Calculated properties

- otherwise clean Si(001)-2×1, reaction CH3* + H* → CH4(g) (recombinative desorption) at facing atoms of two dimer rows (Ge-CH3 and Ge-H), 2.36 nm² cell: transition-state theory on RPBE//r2SCAN+rVV10 (remark: r2SCAN+rVV10 missed its lab check on barriers; a bare dimer is flat rather than buckled in some state; a state with two lone dangling bonds may have a lower, spin-polarized form) lg(k/s⁻¹) at 400 °C -2.7, lg(k/s⁻¹) at 600 °C 1.0, lg(k/s⁻¹) at 800 °C 3.3, lg(k/s⁻¹) at 1000 °C 4.9
- dangling bond of Si3≡Si• type near the Si(001)/Al2O3 interface, 0.9 Å into the Si from interface 1, the upper (001) face of Si against Al2O3, total charge -1, reaction: Si-H + H in a bond of the channel → bare Si + H2: r2SCAN + transition-state theory with a kT/h prefactor (remark: one path at one site in one model; the bonds that change differ from those named; the products have a lower arrangement; the same calculation in HSE06 missed its lab check) log10 of the ZPE-corrected reverse rate constant in s⁻¹ at 125 °C 1.4, log10 of the ZPE-corrected reverse rate constant in s⁻¹ at 400 °C 6.3
- clean β-Si3N4(0001) surface, gain peak (mostly the umbrella of CH3 bonded to Si) in the infrared difference spectrum (after less before, reacting groups only, field normal to the surface, 20 cm-1 line width) of the step SiMe3(NMe2) → SiMe3* + NMe2*, 1.5 nm² surface cell: r2SCAN+rVV10 (remark: not checked against measurements; the product may have lower forms) increase in infrared intensity per cell (equivalent single line of the same height) 14 km/mol
- Mg-for-Cu substitution at the Al-terminated θ-CuAl2(001) ∥ 2L graphene CSL interface, area per solute 1.08 nm², commensurate at 3:20 surface cells, twist angle of 15°, in-plane strains of 3.5% and -0.4% in the graphene: RPBE+D4 (remark: not checked against measurements; an idealized interface, with no sites tried inside the graphene; its dispersion energy is unsure; its electronic state is unsure; the solute relaxes over 1 Å off that site) E_seg at the most stable segregation site, relative to a substitutional site in bulk CuAl2 (negative if bound) -0.65 eV